First-principles data

LuBeGe (P-6m2) by DFT (r2SCAN) => spin polarisation of the current, negative for the minority spin 0.00 %, lowest plasma frequency of any direction 4.95 eV, highest plasma frequency of any direction 5.00 eV, resistivity times mean free path 14.2 10⁻¹⁶ Ω m², resistivity times mean free path, along the best axis 14.1 10⁻¹⁶ Ω m², resistivity times mean free path, along the worst axis 14.3 10⁻¹⁶ Ω m²